Computed values

formula & symmetry & system & measured & theory & remark & result \\
\hline
AlCu₄Sr₂Ge₃ & No. 115 & neutral vacant Cu site (site 2 of 3), relative to the pure elements, supercell of 30 atoms & - & GGA-PBEsol & - & E_form 1.11 eV \\
wolframite-type magnesium molybdate (001) surface & - & film thickness 7.3 Å & - & r²SCAN+rVV10 & - & conduction band minimum below the vacuum level 4.51 eV \\
NbV5W4 & P4/mmm & (110) surface, 4.3 Å film & - & HSE06 hybrid DFT & doubtful: it includes the strain energy of another functional's geometry & specific surface energy 3.13 J/m2 \\
tetragonal AGS & - & Te at the Ag position, 10% Te-doped & undoped AgGaS2 (I-42d): band gap = 2.7 eV (300 K, thermal gap) & RS-DDH & - & calculated maximum gap around the Fermi energy 1.403 eV; calculated occupied-unoccupied gap 1.403 eV; net spin magnetisation per cell 1 Bohr magnetons; largest local spin magnetic moment μ_spin 0.379 Bohr magnetons \\
WTi2SiC4 & Pm & neutral C vacancy (next to 2 Si and 2 W), 32-atom cell & - & r2SCAN meta-GGA & - & mean radial displacement of the defect's first coordination shell (positive outward) 0.000 Å; maximum displacement of a host atom from its unrelaxed position 0.236 Å \\
Hf2N2Se & P63/mmc & (11-20) surface, 7.2 Å film & - & GGA-PBEsol & - & conduction band minimum below the vacuum level 4.33 eV \\
Li2UMo2O10 & P-1 & neutral O vacancy (site 2 of 5), 30-atom cell & - & HSE06 hybrid DFT & - & calculated maximum gap around the Fermi energy 2.642 eV; calculated occupied-unoccupied gap 1.931 eV \\
ZrS₂Br₂ & No. 2 & two-dimensional (2D) nanosheet, 4-layer-thick film & - & r²SCAN+D3(BJ) & doubtful: the cell may not be fully relaxed & hole eff. mass (directional harmonic avg.) 2.546 mₑ \\
ZnPrSbO & No. 129 & - & - & GGA-PBEsol & - & net magnetization 0.50 μB/atom \\
Te4O4SeS3 & Cm & - & - & rev-vdW-DF2 & doubtful: it relaxed to a cell whose proportions differ from the given one's by over 8% & energy relative to the composition-weighted average of TeOSe and TeOS in their P21/m forms 1.455 meV/atom \\
Sc4ZrN4 & I4/m & - & - & r2SCAN meta-GGA & - & unit-cell edge length a 7.193 Å; unit cell dimension c 4.500 Å; density ρ 4.666 g/cm³; ⟨dNN⟩ 2.167 Å; minimum nearest-neighbour distance 2.157 Å \\
AgCr₂S₄ & No. 12 & - & - & r2SCAN meta-GGA & - & N(E) within ~0.2 eV of EF 0.408 states/eV per atom; spin polarisation in the vicinity of the Fermi level 65.22 %; largest local spin magnetic moment μ_spin 2.766 Bohr magnetons \\
AlNbO₄ (aluminium niobate) & No. 3 & F at the O position (site 4 of 6), 1 out of 24 & - & PBEsol+DMFT & - & highest long-lived on-site d-electron moment in the paramagnetic (PM) phase 0.844 Bohr magnetons; highest instantaneous on-site magnetic moment of the d electrons 1.493 Bohr magnetons \\
BaSrCdPBi & Cmc21 & (100) surface, 9.2 Å film & - & rMS-RPBEl & - & conduction band minimum below the vacuum level 2.61 eV \\
PtSnS₂Te₂ & No. 6 & - & - & r²SCAN0+SOC & - & calculated maximum gap around the Fermi energy 1.103 eV; calculated occupied-unoccupied gap 1.103 eV \\
La₂SrBa₃O₆ & No. 5 & - & - & HSE06 hybrid DFT & - & calculated band gap 0.00 eV \\